Within r2SCAN meta-GGA, Nd₃Y₃Mg₂₃ (space group R3m) is found to have a formation energy of -0.09 eV per atom.
As measured, CaCO3 (R-3c) has a surface energy of 0.23 J/m² (single crystal, 298 K). calcium carbonate(011̄5) surface (space group R3m) was studied in r2SCAN meta-GGA (remark: perhaps lowered by a distortion), where its surface energy equals 0.68 J/m².
Within r2SCAN meta-GGA, Hf₂ZrO(001) surface (space group Cc) is found to have a surface energy of 2.00 J/m².
Sr₂Pt(OH)₂S₂ (space group C2/m) was studied in r2SCAN meta-GGA, where its volume equals 17.8 Å³ per atom.